When the reaction Ru(CH2CHCHCH2)(PhEt)* → Ru(cyclo[C(CHCH3)CHCHCHCHCH])(CH2CHCHCH2)* + H* on Ru(0001) precovered with 5.0 O per nm² (1.59 nm² cell, PhEt: ethylbenzene) is calculated with harmonic transition-state theory on optB88-vdW//rev-vdW-DF2 (remark: the same calculation in rev-vdW-DF2 missed its lab check on clean surfaces' barriers; a pose with a barely broken bond is lower; an adsorbed state may be short-lived; may be too fast, as any rise to the separated fragments isn't counted), the base-10 logarithm of the forward reaction rate constant in s⁻¹ at 200 °C is 9.4, the base-10 logarithm of the forward reaction rate constant in s⁻¹ at 300 °C is 10.1 and the base-10 logarithm of the forward reaction rate constant in s⁻¹ at 400 °C is 10.6.
When CH₃C(O)₂CHCO* → CH₃C(CH)(O)O* + CO* on Ir(100) is calculated with harmonic transition-state theory on rev-vdW-DF2 (remark: this method missed its lab check on barriers), the base-10 logarithm of the forward reaction rate constant in s⁻¹ at 200 °C is 5.8, the base-10 logarithm of the forward reaction rate constant in s⁻¹ at 300 °C is 7.3, the base-10 logarithm of the forward reaction rate constant in s⁻¹ at 400 °C is 8.3 and the lg(k_rev/s⁻¹) at 300 °C, site-normalised, unit coverages is 0.8.
When the reaction Rh(acac)(cod)* → Rh(cyclo[CH2CH2CHCHCH2CHCHCH])(acac)* + H* on Rh(211) (acac: acetylacetonate, cod: 1,5-cyclooctadiene) is calculated with harmonic transition-state theory on RPBE//rev-vdW-DF2, the base-10 logarithm of the forward reaction rate constant in s⁻¹ at 200 °C is 8.9, the base-10 logarithm of the forward reaction rate constant in s⁻¹ at 300 °C is 9.7, the base-10 logarithm of the forward reaction rate constant in s⁻¹ at 400 °C is 10.2 and the common logarithm of the reaction probability per molecule striking the surface from the gas at 300 °C is -7.6.
When the reaction Sc(Me-amd)Cp2* + H* → Sc(Me-amd)(Cp)* + CpH* on Sc/Si-terminated ScSi(010) (axes c < a < b) (Me-amd: N,N'-dimethylacetamidinate) is calculated with harmonic transition-state theory on rev-vdW-DF2 (remark: this method missed its lab check on barriers; an adsorbate's ring lies on the surface, and has nearly left its metal; the path may rise further; only an estimate, as no saddle converged), the lg(kf/s⁻¹) at 200 °C, site-normalised, unit coverages is -9.2, the lg(kf/s⁻¹) at 300 °C, site-normalised, unit coverages is -5.3 and the lg(kf/s⁻¹) at 400 °C, site-normalised, unit coverages is -2.5.
We ran harmonic transition-state theory on optB88-vdW//rev-vdW-DF2 on the reaction MoO2Br2* + SiCl3* → MoO2Br* + SiBrCl3* on Mo/Si-terminated tetragonal MoSi2(110) (remark: the same calculation in rev-vdW-DF2 missed its lab check on barriers) and found that its lg(kf/s⁻¹) at 200 °C, site-normalised, unit coverages is 5.6, its lg(kf/s⁻¹) at 300 °C, site-normalised, unit coverages is 6.9, its lg(kf/s⁻¹) at 400 °C, site-normalised, unit coverages is 7.8 and its lg(k_rev/s⁻¹) at 300 °C, site-normalised, unit coverages is 10.3.
When the reaction SiCl3N(CH3)2* → SiCl2N(CH3)2* + Cl* on Si-terminated Mo5Si3(110) is calculated with harmonic transition-state theory on RPBE//rev-vdW-DF2 (remark: the saddle is mainly another motion than the bond's breaking; the reactant is unbound in this method, so this means little), the base-10 logarithm of the forward reaction rate constant in s⁻¹ at 200 °C is 2.5, the base-10 logarithm of the forward reaction rate constant in s⁻¹ at 300 °C is 4.1 and the base-10 logarithm of the forward reaction rate constant in s⁻¹ at 400 °C is 5.2.
We ran harmonic transition-state theory on rev-vdW-DF2 on Al(C5H5)Cl2* → Al(C5H5)Cl* + Cl* over Al/Rh-terminated RhAl(110) (remark: this method missed its lab check on barriers; an adsorbate's ring lies on the surface, and has nearly left its metal) and found that its base-10 logarithm of the forward reaction rate constant in s⁻¹ at 200 °C is 10.1, its base-10 logarithm of the forward reaction rate constant in s⁻¹ at 300 °C is 10.5, its base-10 logarithm of the forward reaction rate constant in s⁻¹ at 400 °C is 10.8 and its lg(k_rev/s⁻¹) at 300 °C, site-normalised, unit coverages is 9.6.
When the reaction Al(C2H5)(acac)* → Al(acac)* + C2H5* on Al-terminated Ni2Al3(10-11) (acac: acetylacetonate) is calculated with harmonic transition-state theory on RPBE//rev-vdW-DF2 (remark: the saddle has no imaginary mode on a rigid slab), the base-10 logarithm of the forward reaction rate constant in s⁻¹ at 200 °C is 1.1, the base-10 logarithm of the forward reaction rate constant in s⁻¹ at 300 °C is 2.9, the base-10 logarithm of the forward reaction rate constant in s⁻¹ at 400 °C is 4.2 and the lg(k_rev/s⁻¹) at 300 °C, site-normalised, unit coverages is 6.5.
We ran harmonic transition-state theory on optB88-vdW//rev-vdW-DF2 on Cu(CH₃NC(CH₃)NCH₂)* → Cu* + CH₃NC(CH₃)NCH₂* at the Al/Cu-terminated η2-CuAl(001) surface, with axes labelled so that b < c < a (remark: the same calculation in rev-vdW-DF2 missed its lab check on barriers) and found that its base-10 logarithm of the forward reaction rate constant in s⁻¹ at 200 °C is 7.3, its base-10 logarithm of the forward reaction rate constant in s⁻¹ at 300 °C is 8.3, its base-10 logarithm of the forward reaction rate constant in s⁻¹ at 400 °C is 9.0 and its lg(k_rev/s⁻¹) at 300 °C, site-normalised, unit coverages is 5.7.
When the reaction MoF6* → MoF5* + F* on Mo(110) precovered with 23.2 B per nm² (1.12 nm² cell) is calculated with harmonic transition-state theory on optB88-vdW//rev-vdW-DF2 (remark: the same calculation in rev-vdW-DF2 missed its lab check on clean surfaces' barriers; only an estimate, as no saddle converged), the base-10 logarithm of the forward reaction rate constant in s⁻¹ at 200 °C is 10.9, the base-10 logarithm of the forward reaction rate constant in s⁻¹ at 300 °C is 11.3, the base-10 logarithm of the forward reaction rate constant in s⁻¹ at 400 °C is 11.5 and the common logarithm of the reaction probability per molecule striking the surface from the gas at 300 °C is 0.0.
We ran harmonic transition-state theory on r2SCAN+rVV10//rev-vdW-DF2 on the reaction Zr(CH3CH(CH2)CH3)Cl3* + H* → ZrCl3* + CH3CH(CH3)CH3* on Al-terminated D023-ZrAl3(110) (remark: the same calculation in rev-vdW-DF2 missed its lab check on barriers) and found that its lg(kf/s⁻¹) at 200 °C, site-normalised, unit coverages is 4.9, its lg(kf/s⁻¹) at 300 °C, site-normalised, unit coverages is 6.4, its lg(kf/s⁻¹) at 400 °C, site-normalised, unit coverages is 7.5 and its lg(k_rev/s⁻¹) at 300 °C, site-normalised, unit coverages is 7.9.
We ran harmonic transition-state theory on r2SCAN+rVV10//rev-vdW-DF2 on the reaction Co(Me-amd)2* → Co(Me-amd)* + Me-amd* on Co/Si-terminated CoSi2(110) (Me-amd: N,N'-dimethylacetamidinate) (remark: the same calculation in rev-vdW-DF2 missed its lab check on barriers; may be bound too weakly, as this method favours another spin; DFT didn't follow the whole path) and found that its base-10 logarithm of the forward reaction rate constant in s⁻¹ at 200 °C is 5.7, its base-10 logarithm of the forward reaction rate constant in s⁻¹ at 300 °C is 6.9, its base-10 logarithm of the forward reaction rate constant in s⁻¹ at 400 °C is 7.7, its lg(k_rev/s⁻¹) at 300 °C, site-normalised, unit coverages is -16.3 and its common logarithm of the reaction probability per molecule striking the surface from the gas at 300 °C is 0.0.